formula; system; theory; remark; result
wet-etch step in which HF in water breaks the Si-Ge bond of the SiGe cluster model Si(GeH3)2F-GeH3; microsolvated by 3 extra waters, 1 mol/L etchant, associative route; r2SCAN-D4/SMD//B3LYP-D4; "this method missed its lab check; ωB97M-V's barriers for Ge and SiGe are far above those from measured etch rates"; "largest free energy barrier at 25 °C measured from the reactants or any preceding minimum 76.8 kJ/mol; log10(k_Eyring/s⁻¹) per bond at 25 °C with 1 mol/L etchant -0.7"
F⁻-mediated hydrolysis of the Si–O linkage in the SiO2 model compound Si(OSiH3)2(OH)-OSiH3 under aqueous conditions; microsolvated by 3 extra waters, 1 mol/L etchant, associative route; PBE0-D3(BJ)/SMD//B3LYP-D4; this method missed its lab check; "largest free energy barrier at 25 °C measured from the reactants or any preceding minimum 70.8 kJ/mol; log10(k_Eyring/s⁻¹) per bond at 25 °C with 1 mol/L etchant 0.4"
cleavage of the Ge–H bond in the SiGe cluster model Ge(SiH3)3–H by HF in aqueous solution; 3 extra explicit H2O, [etchant] = 1 M, direct route, no adduct; ωB97M-V/C-PCM//B3LYP-D4; "this method missed its lab check; ωB97M-V's barriers for Ge and SiGe are far above those from measured etch rates"; "largest free energy barrier at 25 °C measured from the reactants or any preceding minimum 166.5 kJ/mol; log10(k_Eyring/s⁻¹) per bond at 25 °C with 1 mol/L etchant -16.4"
AcOOH-mediated oxidation of the silicon model compound SiH(SiH3)F–SiH3 at its Si–Si bond in water; 3 extra explicit H2O, [etchant] = 1 M, multistep oxidation pathway; ωB97M-V/C-PCM//B3LYP-D4; this method missed its lab check; "largest free energy barrier at 25 °C measured from the reactants or any preceding minimum 90.4 kJ/mol; log10(k_Eyring/s⁻¹) per bond at 25 °C with 1 mol/L etchant -3.0"
aqueous cleavage of the Si-O bond of SiF3-OSi(CH3)3 (a cluster model of a silylated oxide or low-k film) by H3PO4; microsolvated by 3 extra waters, 1 mol/L etchant, associative route; ωB97M-V/SMD//B3LYP-D4; this method missed its lab check; "largest free energy barrier at 25 °C measured from the reactants or any preceding minimum 56.0 kJ/mol; log10(k_Eyring/s⁻¹) per bond at 25 °C with 1 mol/L etchant 3.0; log_10 of the per-bond second-order Eyring rate constant (M⁻¹ s⁻¹) at 25 °C in the dilute limit 3.0"
wet-etch step in which NH3 in water breaks the Si-Ge bond of the SiGe cluster model Si(GeH3)(OH)2-GeH3; microsolvated by 3 extra waters, 1 mol/L etchant, associative route; ωB97M-V/C-PCM//B3LYP-D4; "this method missed its lab check; ωB97M-V's barriers for Ge and SiGe are far above those from measured etch rates"; "largest free energy barrier at 25 °C measured from the reactants or any preceding minimum 71.0 kJ/mol; log10(k_Eyring/s⁻¹) per bond at 25 °C with 1 mol/L etchant 0.3"
the aqueous cleavage of the Si-H bond of Si(GeH3)(SiH3)(OH)-H (a cluster model of SiGe) by F⁻; 3 further explicit waters, etchant at 1 mol/L, associative path; PBE0-D3(BJ)/SMD//B3LYP-D4; this method missed its lab check; "largest free energy barrier at 25 °C measured from the reactants or any preceding minimum 83.1 kJ/mol; log10(k_Eyring/s⁻¹) per bond at 25 °C with 1 mol/L etchant -1.8"
wet-etch step in which H3PO4 in water breaks the Ge-Si bond of the SiGe cluster model Ge(SiH3)(OH)2-SiH3; 3 extra explicit H2O, [etchant] = 1 M, direct route, no adduct; ωB97M-V/SMD//B3LYP-D4; "this method missed its lab check; ωB97M-V's barriers for Ge and SiGe are far above those from measured etch rates"; "largest free energy barrier at 25 °C measured from the reactants or any preceding minimum 158.8 kJ/mol; log10(k_Eyring/s⁻¹) per bond at 25 °C with 1 mol/L etchant -15.0; log_10 of the per-bond second-order Eyring rate constant (M⁻¹ s⁻¹) at 25 °C in the dilute limit -15.0"